Simulation summary

Calculations on ZrSn3O8 (space group Cm) with PBEsol yield a volume of 14 Å³ per atom.
With r2SCAN, we obtain for tetragonal MgZnGa (space group I4mm) a volume of 18 Å³ per atom.
With HSE06, we obtain for orthorhombic TaHf₂MoCo₂ (space group Fmm2) a volume of 16 Å³ per atom.
With r2SCAN, we obtain for cubic Pt₇Pd (space group Fm3̄m) a volume of 15 Å³ per atom.